r2SCAN predicts that Ag$_{3}$AmS$_{3}$ (space group R$\bar{3}$) has a resistivity times mean free path along worst axis of 80.1 ×10⁻¹⁶ Ω m² and a spin polarisation of current of 100 %.
r2SCAN gives Sr$_{3}$Cu$_{9}$Ga$_{2}$ (space group Immm) a resistivity times mean free path along worst axis of 40.4 ×10⁻¹⁶ Ω m².
r2SCAN gives CaCu2Zn5 (space group Immm) a resistivity times mean free path along worst axis of 11.0 ×10⁻¹⁶ Ω m².
r2SCAN predicts that Sc$_{4}$Ga$_{2}$O (space group P2$_{1}$/m) has a resistivity times mean free path along worst axis of 109 ×10⁻¹⁶ Ω m².